| formula | symmetry | case | functional | result |
|---|---|---|---|---|
| tetragonal BaO2 | - | +3% strain applied along the [110] axis | PET-OMat-S (machine-learned potential) | elastic strain energy 4.667 meV per atom; axial stress under uniaxial loading (tensile positive) 2.744 GPa |
| h-BN | P63/mmc | +1.2% uniaxial strain along [1-100] | GFN1-xTB (tight binding) | elastic strain energy 3.142 meV per atom; axial stress under uniaxial loading (tensile positive) 9.113 GPa |
| CoNi7SiGe7 | Cm, #8 | biaxially strained by +0.75% in the (100) plane | PBEsol | elastic strain energy 0.702 meV per atom; average in-plane stress (tensile positive) 1.301 GPa |
| Cu3In2AlO6 | C2/m, #12 | biaxially strained by +1.5% in the (010) plane | MACE-MPA-0 (machine-learned potential) | elastic strain energy 5.052 meV per atom; average in-plane stress (tensile positive) 4.097 GPa |